Computed values

With r2SCAN, we obtain for triclinic LiPbP3O9 (space group #2) an electron effective mass of 1.30 m_e. With r2SCAN, we obtain for NaLiNb2O4 (space group P-3m1) an electron effective mass of 2.30 m_e. Calculations on RaCd2P2 (space group P-3m1) with r2SCAN+rVV10 yield an electron effective mass of 0.12 m_e. Calculations on triclinic BaCu2P2S6 (space group #2) with r2SCAN yield an electron effective mass of 0.85 m_e. Calculations on tetragonal NaAlTe2 (space group #122) with r2SCAN+rVV10 yield an electron effective mass of 0.28 m_e. Calculations on hexagonal lithium peroxide (Li2O2) (space group #189) with r2SCAN yield an electron effective mass of 0.80 m_e. With r2SCAN+rVV10, we obtain for triclinic C4H12CaO10 (space group #2) an electron effective mass of 5.80 m_e. Calculations on hexagonal AcHSe (space group #194) with r2SCAN yield an electron effective mass of 0.37 m_e. With r2SCAN+rVV10, we obtain for Cs6K3GaSb4 (space group P63/mmc) an electron effective mass of 0.61 m_e. With r2SCAN+rVV10, we obtain for orthorhombic ordered FrBr0.8Cl0.2 (space group #71) an electron effective mass of 0.34 m_e. With r2SCAN+U, we obtain for CaLa2CoO6 (space group P21/c) an electron effective mass of 14.00 m_e. Calculations on monoclinic C12H12B2N4 (space group #14) with r2SCAN+rVV10 yield an electron effective mass of 5.60 m_e. With r2SCAN+U, we obtain for Li2CeCmMo4O16 (space group P-4) an electron effective mass of 2.10 m_e. Calculations on trigonal Ba3Sr2Ca4Mg3Si6O24 (space group #143) with r2SCAN yield an electron effective mass of 0.44 m_e. With r2SCAN+U, we obtain for orthorhombic CeCmZr2O7 (space group #74) an electron effective mass of 0.79 m_e. Calculations on orthorhombic SrIrO4 (space group #36) with r2SCAN yield an electron effective mass of 1.10 m_e. With r2SCAN, we obtain for monoclinic Ba2BiNbO6 (space group #12) an electron effective mass of 0.61 m_e. With r2SCAN+U, we obtain for orthorhombic FeGeF4 (space group #31) an electron effective mass of 1.20 m_e. Calculations on orthorhombic Ho3ReO7 (space group #20) with r2SCAN yield an electron effective mass of 3.70 m_e. Calculations on rhombohedral PbMnIn2I6 (space group #146) with r2SCAN+U+rVV10 yield an electron effective mass of 0.81 m_e. Calculations on C10H12Cl4CoN2 (space group P-1) with r2SCAN+rVV10 yield an electron effective mass of 14.00 m_e. Calculations on monoclinic dicalcium uranate (Ca2UO5) (space group #14) with r2SCAN yield an electron effective mass of 45.00 m_e. Calculations on C10H12O4 (space group P-1) with r2SCAN+rVV10 yield an electron effective mass of 1.70 m_e. With r2SCAN+rVV10, we obtain for orthorhombic TmYAg2Te4 (space group #35) an electron effective mass of 0.62 m_e. Calculations on rhombohedral scandium bromide (ScBr3) (space group #148) with r2SCAN+rVV10 yield an electron effective mass of 3.90 m_e. With r2SCAN+rVV10, we obtain for tetragonal ordered Cs0.5Na0.5MgBi (space group #99) an electron effective mass of 0.11 m_e. With r2SCAN+rVV10, we obtain for monoclinic Tl5InO4 (space group #12) an electron effective mass of 0.33 m_e. Calculations on Tl6MnTaS8 (space group P-43m) with r2SCAN+rVV10 yield an electron effective mass of 0.57 m_e. Calculations on tetragonal Na3CuO3 (space group #136) with r2SCAN yield an electron effective mass of 6.90 m_e. Calculations on trigonal Ba2Sr4N3I3 (space group #164) with r2SCAN+rVV10 yield an electron effective mass of 0.89 m_e. With r2SCAN, we obtain for KCr3Se3 (space group P63/m) an electron effective mass of 1.10 m_e. Calculations on CaAgPdF6 (space group C2/c) with r2SCAN yield an electron effective mass of 6.40 m_e.